crystal & case & functional & remark & result \\
\hline
monoclinic HfO$_2$(001)/amorphous SiO$_2$ stack & Hf atom (bonded to 6 O at 2.00 to 2.67 Å and 1 H at 2.15 Å; bonded to the added H; 1.2 Å into the monoclinic HfO2 from the interface) at an O vacancy with added 2 H (charge +2; 0.1 Å into the monoclinic HfO2 from the interface) in a stack & PBEsol ΔSCF on HSE06 geometries & atoms' shifts narrowly missed their lab check; one small model of the interface; the frozen core made Hf's shifts 21% too large in test molecules & XPS binding-energy shift of Hf 4f from the same atom's defect-free value 0.66 eV; Hf 4f initial-state shift referenced to the same atom without the defect 0.72 eV; Hf 4f ΔBE, final-state part (with defect minus without, same atom) -0.06 eV \\
monoclinic HfO$_2$ & Au$_{\mathrm{i}}$, charge +1, atom: Hf with 7 O at 2.06 to 2.25 Å and 1 Au at 2.65 Å, 2.7 Å from the defect & HSE06 ΔSCF on r²SCAN geometries & such values missed their lab check, which had only other elements; the frozen core may make Hf's shifts 10 to 20% too large & E$_B$(Hf 4f) − E$_B$(Hf 4f, perfect crystal) 0.29 eV \\